Within GFN1-xTB (tight binding), rock-salt InAs is found to have an elastic constant C11 of 281.9 GPa, an elastic constant C12 of 0.53 GPa and an elastic constant C44 of -8.50 GPa.
Within r2SCAN+D4, a neutral vacant S site (Vac_{S}) (next to 4 Zn) in Zn2CdS2Se [P63mc] (cell size N_atoms = 48) is found to have a calculated largest energy gap near the Fermi level of 1.777 eV and a calculated energy gap between occupied and unoccupied states of 1.777 eV.
Within HSE, a neutral Te-on-Pb antisite (site 2 of 3) in MgPb3Se2Te2 [R3m] (32-atom cell) is found to have a calculated largest energy gap near the Fermi level of 0.773 eV and a calculated energy gap between occupied and unoccupied states of 0.773 eV.
Within vdW-DF-cx, Zn2Cd2S3Se [Cm] is found to have a volume per atom of 23.4 Å³ per atom.
A (100) slab of V3Si2 [P4/mbm] (12.6 Å thick film) was studied in r²SCAN, where its surface formation energy equals 2.76 J/m^2.
Within HSE, the (101) surface of Cr8Rh [I4/mmm] (5.4 Å film) (remark: doubtful: it includes the strain energy of another functional's geometry) is found to have a surface formation energy of 3.35 J/m^2.
A Lu substitutional on In (Lu_{In}) in ZB InP (1/16 substitution) was studied in GGA-PBEsol, where its length of lattice vector a equals 5.894 angstrom, its average nearest-neighbor distance at the 4-coordinate dopant site equals 2.620 angstrom and its ΔV_atom/V_atom equals 0.828 %.
WSnCdO6 [P42nm] was studied in PET-OMAD-S (machine-learned potential) (remark: without LO-TO splitting), where its highest optical phonon frequency at Γ equals 837 1/cm.